CuSnO2 (Pm) by SCAN -> DOS near EF (about ±0.4 eV) 0.334 states/eV per atom
ThSbTe (P4/nmm), neutral Sb vacancy, 24-atom cell by PBEsol -> DOS near EF (about ±0.4 eV) 0.534 states/eV per atom
CoPtNiAl3 (C2/m, monoclinic), iridium-for-platinum substitution (Ir_Pt), site fraction 1/4 by r²SCAN -> DOS near EF (about ±0.4 eV) 0.294 states/eV per atom, degree of spin polarisation around EF -3.28 %, largest on-site spin moment 1.294 Bohr magnetons
rock-salt TiN (Fm-3m) by rSCAN -> DOS near EF (about ±0.4 eV) 0.408 states/eV per atom
La4Pb3 (I-43d, cubic), gallium-for-lead substitution (Ga_Pb), site fraction 1/12 by rev-vdW-DF2 -> DOS near EF (about ±0.4 eV) 0.786 states/eV per atom
La2CuAl7 (P4mm, tetragonal), iron-for-copper substitution (Fe_Cu), site fraction 1/4 by r²SCAN -> DOS near EF (about ±0.4 eV) 0.346 states/eV per atom
LiRhB2 (P-6m2), P substituting for B, 1 in 12 by rSCAN (remark: doubtful: the average over energy may be far from the value at the Fermi level itself, and can even change the other way) -> DOS near EF (about ±0.4 eV) 0.342 states/eV per atom
IrSn (P-3m1, trigonal), neutral antisite tin on the iridium sublattice (Sn_Ir), 36-atom supercell by PBE -> DOS near EF (about ±0.4 eV) 0.443 states/eV per atom